AlBaInTe4 [P4/nbm] by r2SCAN+rVV10 -> rms displacement along one axis at 0 K (Ba) 0.045 Å, rms displacement along one axis at 0 K (In) 0.044 Å, rms displacement along one axis at 0 K (Al) 0.056 Å, rms displacement along one axis at 0 K (Te) 0.043 Å